Simulation summary

Compound  Space group  Case  Functional  Result
GeSi4  No. 12  -  GGA-PBEsol  transverse acoustic velocity vT in polycrystalline form 4.462 km/s; Debye temperature from elastic wave velocities 537.2 K
Ga4Al2P3As3  No. 156  -1% strain applied along the [11-20] axis  GGA-PBEsol  calculated minimum vertical band gap 0.743 eV
InGa2AlO6  No. 8  ε_biax = -1.6% in the (001) plane  GGA-PBE  ΔE vs. the undeformed cell 3.825 meV/atom; mean in-plane stress (negative in compression) -2.704 GPa
Ti6ZnSn  No. 187  -  GGA-PBE  heat of formation -0.22 eV atom⁻¹